TaNiPt6 (Fmmm) was studied in r2SCAN, where its D(E_F) with spin-orbit interaction equals 0.70 per eV per atom and its cohesive energy including spin-orbit coupling equals 5.76 eV/atom.
Within r2SCAN, orthorhombic TiTa6Ru5 (#65) is found to have a D(E_F) with spin-orbit interaction of 0.65 per eV per atom and a cohesive energy including spin-orbit coupling of 7.06 eV/atom.
Within r2SCAN, tetragonal Mg5Pt4Sn (#123) is found to have a D(E_F) with spin-orbit interaction of 0.21 per eV per atom.
orthorhombic CuHg3S4 (#31) was studied in r2SCAN, where its D(E_F) with spin-orbit interaction equals 0.44 per eV per atom.
monoclinic Fr6I2Br3 (#12) was studied in r2SCAN+rVV10, where its D(E_F) with spin-orbit interaction equals 0.14 per eV per atom.
rhombohedral Sc2GeTe (#160) was studied in r2SCAN, where its D(E_F) with spin-orbit interaction equals 0.17 per eV per atom.
CrNb3Te6 (P6322) was studied in r2SCAN+rVV10, where its D(E_F) with spin-orbit interaction equals 0.37 per eV per atom.
Within r2SCAN, Mg5AuIn (P4/mmm) is found to have a D(E_F) with spin-orbit interaction of 0.31 per eV per atom.
ScPtZn2 (Pmmn) was studied in r2SCAN, where its D(E_F) with spin-orbit interaction equals 0.38 per eV per atom and its cohesive energy including spin-orbit coupling equals 3.77 eV/atom.
orthorhombic HfTaMn (#74) was studied in r2SCAN, where its D(E_F) with spin-orbit interaction equals 0.77 per eV per atom and its cohesive energy including spin-orbit coupling equals 5.66 eV/atom.
tetragonal ScHfAu (#99) was studied in r2SCAN, where its D(E_F) with spin-orbit interaction equals 0.74 per eV per atom.
Within r2SCAN, tetragonal Hf2Cu2GeSiAs2 (#115) is found to have a D(E_F) with spin-orbit interaction of 0.14 per eV per atom.
RuAu3Zn6 (P21/m) was studied in r2SCAN, where its D(E_F) with spin-orbit interaction equals 0.31 per eV per atom.
orthorhombic Hf2Fe2Al (#71) was studied in r2SCAN, where its D(E_F) with spin-orbit interaction equals 0.54 per eV per atom and its cohesive energy including spin-orbit coupling equals 5.17 eV/atom.
Within r2SCAN, monoclinic Ba2PtAg2 (#12) is found to have a D(E_F) with spin-orbit interaction of 0.44 per eV per atom.
Within r2SCAN, tetragonal Pt5InSi (#123) is found to have a D(E_F) with spin-orbit interaction of 0.43 per eV per atom.